Calculations on neutral hydrogen in an interstitial position in Si$_2$SnGe (space group Pmm2, #25) (24-atom cell, from the pure elements) with rSCAN (remark: doubtful: it includes the strain energy of another functional's geometry) yield a formation energy of 1.21 eV.